Simulation summary

Formula; System; Functional; Remark; Result
interstitial-type O defect near the boundary of non-crystalline HfO2 on non-crystalline InGaZnO4; 1.1 Å into the amorphous HfO2 from interface 2, bonded to 1 Hf + 1 O + 1 Zn at charge +2, bonded to 3 Hf at charge -2, Fermi level at the VBM of amorphous InGaZnO4, against O2 molecules; r2SCAN; "one site in one model; not checked against measurements"; "E_form(q = 0) 0.87 eV; E_form(q = -1) 2.69 eV; E_form(q = -2) 3.75 eV"
atomic H adsorbed on Ni/Si-terminated NiSi(111) precovered with 1.9 (EtCp) per nm²; supercell area of 1.54 nm²; optB88-vdW//rev-vdW-DF2; the same calculation in rev-vdW-DF2 missed its lab check on clean surfaces; formation energy E_f with respect to gaseous H2 -0.62 eV
near-interface Ga_Al in an a-Al2O3/a-InGaZn4O7 stack; 1.8 Å into the amorphous Al2O3 from interface 2, at a site bonded to 5 O, Fermi level at the VBM of amorphous InGaZn4O7, against α-Ga and fcc Al; r2SCAN; "one site in one model; not converged with the cell's size; not checked against measurements"; E_form(q = +2) 3.61 eV
CHCHCCHC on η2-CuAl(001), Al/Cu termination, axes chosen so that b < c < a; -; RPBE//rev-vdW-DF2; the same calculation in rev-vdW-DF2 missed its lab check; ΔE_form (ref. CH4(g) and H2(g)) 8.43 eV